Calculated properties

AlInGa6As8 [I-42m, no. 121] (-1% [100] uniaxial strain) was studied in DFT (LDA), where its harmonic mean of the directional hole effective masses equals 0.083 m_e, its E_strained − E_unstrained equals 0.570 meV/atom and its uniaxial normal stress (compression negative) equals -0.749 GPa.
Within LAK, La2ScGaO6 [Fm-3m, no. 225] (remark: doubtful) is found to have a harmonic mean of the directional hole effective masses of 1.055 m_e.
Within DFT-PBEsol, an atomically thin sheet of W2MoS6 (biaxially strained in plane by -1%) is found to have a harmonic mean of the directional hole effective masses of 0.488 m_e, an E_strained − E_unstrained of 3.593 meV/atom and an average in-plane stress σ_2D (+ tensile, − compressive) of -1.890 N/m.
Within rev-vdW-DF2, WMo3O12 [Pm] (+1.5% biaxial strain in the (001) plane) is found to have a harmonic mean of the directional hole effective masses of 1.808 m_e, an E_strained − E_unstrained of 4.258 meV/atom and a mean in-plane stress σ_∥ (positive = tensile) of 3.543 GPa.
Within DFT (r2SCAN), In2AlPSb2 [I-4m2, no. 119] is found to have a harmonic mean of the directional hole effective masses of 0.129 m_e.
KLaO2 [R-3m, no. 166] was studied in PBE+D3 (remark: doubtful), where its harmonic mean of the directional hole effective masses equals 1.361 m_e.
Within TASK, NaMnAs [P4/nmm, no. 129] (under biaxial strain of -1.2% in the (110) plane) is found to have a harmonic mean of the directional hole effective masses of 0.462 m_e and a largest on-site spin moment of 3.999 μ_B. As measured, unstrained NaMnAs (PbFCl type, P4/nmm) has an ordered moment of 4.01 μB (for Mn, extrapolated to 0 K).
ZrTi3O8 [C222] (+2.4% shear strain between [100] and [010]) was studied in DFT (r2SCAN) (remark: doubtful: the cells may differ in a second way, such as a distortion that only some of them made, so their differences needn't come from the stated change), where its harmonic mean of the directional hole effective masses equals 2.602 m_e.
An atomically thin sheet of GaSe was studied in optB88-vdW, where its harmonic mean of the directional hole effective masses equals 2.270 m_e.
Within rev-vdW-DF2, AlB3N2As2 [Pmm2, no. 25] (remark: doubtful) is found to have a harmonic mean of the directional hole effective masses of 0.289 m_e.
Within MS2, Cs2SnBrClI4 [I4mm] (remark: doubtful) is found to have a harmonic mean of the directional hole effective masses of 0.869 m_e.
Within r2SCAN+D3(BJ)-ATM, ScIn2AlN4 [C2, no. 5] is found to have a harmonic mean of the directional hole effective masses of 0.716 m_e and a configurational energy (Pmmm ordering taken as zero) of -25.51 meV/atom.
Within DFT-PBE, Mg2CdZn2O5 [R3m] (+2% uniaxial strain along [11-20], other dimensions held) is found to have a harmonic mean of the directional hole effective masses of 0.935 m_e, an E_strained − E_unstrained of 2.539 meV/atom and a uniaxial normal stress (compression negative) of 3.318 GPa.
Within DFT (LDA), PbHgSe2 [R3m, no. 160] is found to have a harmonic mean of the directional hole effective masses of 0.124 m_e.
Within optB88-vdW, Na2PdC2 [P-3m1, no. 164] (pressurized to 10 GPa) is found to have a harmonic mean of the directional hole effective masses of 1.730 m_e.
Within SCAN, HfPtS4 [P2/m] is found to have a harmonic mean of the directional hole effective masses of 0.557 m_e.
CsInTi2O6 [P4/mmm, no. 123] was studied in DFT-PBE (remark: doubtful), where its harmonic mean of the directional hole effective masses equals 1.451 m_e.
Within revPBE, Ti2GeO6 [C222, no. 21] is found to have a harmonic mean of the directional hole effective masses of 2.342 m_e.
Within DFT-PBE, Cd6ZnS7 [I-4m2, no. 119] (under biaxial strain of -2% in the (110) plane) is found to have a harmonic mean of the directional hole effective masses of 0.331 m_e.
MoSeTe [P-6m2, no. 187] (under biaxial strain of +2.25% in the (0001) plane) was studied in rev-vdW-DF2 (remark: doubtful: the gap is so narrow that the bands may be inverted), where its harmonic mean of the directional hole effective masses equals 0.805 m_e.
GaAl2N3 [P3m1, no. 156] (+2% [0001] uniaxial strain) was studied in PBE+D3 (remark: doubtful), where its harmonic mean of the directional hole effective masses equals 0.562 m_e.
Li2GaInO4 [C2/m, no. 12] was studied in DFT-PBEsol (remark: doubtful), where its harmonic mean of the directional hole effective masses equals 1.282 m_e.
RbBe2BO3F2 [R32, no. 155] (-3% [0001] uniaxial strain) was studied in mBJ, where its harmonic mean of the directional hole effective masses equals 3.723 m_e.
Within DFT-PBEsol, rhombohedral double perovskite Ba2BiTaO6 (-1% [0001] uniaxial strain) (remark: doubtful) is found to have a harmonic mean of the directional hole effective masses of 0.406 m_e.
Within GLLB-SC, Al3As2Sb [Cm, no. 8] (under biaxial strain of +3% in the (001) plane) is found to have a harmonic mean of the directional hole effective masses of 0.254 m_e.
Within DFT-PBE, M'-YTaO4 [P2/c, no. 13] (pressurized to 15 GPa) is found to have a harmonic mean of the directional hole effective masses of 1.870 m_e.
PbZrO3 [P4mm] (+3.6% biaxial strain in the (100) plane) was studied in rVV10 (remark: doubtful), where its harmonic mean of the directional hole effective masses equals 0.617 m_e.
Al2NP [P-6m2] was studied in rev-vdW-DF2, where its harmonic mean of the directional hole effective masses equals 1.302 m_e.
Be2Zn2SeSTe2 [P3m1, no. 156] was studied in revPBE, where its harmonic mean of the directional hole effective masses equals 0.313 m_e.
Within PBE+D3(BJ), Ge3Si3N8 [R-3m, no. 166] is found to have a harmonic mean of the directional hole effective masses of 0.797 m_e.
Within DFT-PBE, Sr2TiPbO6 [I4/m, no. 87] (remark: doubtful) is found to have a harmonic mean of the directional hole effective masses of 2.309 m_e.
Within DFT (LDA), β-quartz SiO2 (remark: doubtful) is found to have a harmonic mean of the directional hole effective masses of 2.602 m_e.